Calculated properties

Ba4Mg2RhCu (P-6m2), neutral Rh-on-Mg antisite (next to 3 Rh), 32-atom cell, from the pure elements; r2SCAN (remark: doubtful); defect formation energy 0.15 eV